r²SCAN+rVV10 run on hexagonal Au5Mn in P-62m, no. 189 finished: ΔH_f = -0.14 eV per atom
mTASK run on rhombohedral ordered Sc0.5In0.25Ga0.25N in R3m, no. 160 finished: calculated E_gap = 2.02 eV